short-circuited metal-ferroelectric-metal capacitor with (001)-oriented Pca21 HfO$_2$ and RhAl(110) electrodes, 8 cation planes thick, CsCl-type RhAl strained to fit the film, abrupt single-domain model, polarization counted from cubic fluorite, polarized from bottom to top, with one O moved from the film's outermost layer into the electrode at the top interface, one per 79 Å², neutral cell, planes counted from the interface that the polarization points away from
functional: r2SCAN+rVV10
remark: not checked against measurements; an electrode reconstructed
mean cation Bader charge in cation plane 1: 2.52 e
mean cation Bader charge in cation plane 2: 2.65 e
mean cation Bader charge in cation plane 3: 2.65 e
mean cation Bader charge in cation plane 4: 2.65 e
mean cation Bader charge in cation plane 5: 2.66 e
mean cation Bader charge in cation plane 6: 2.66 e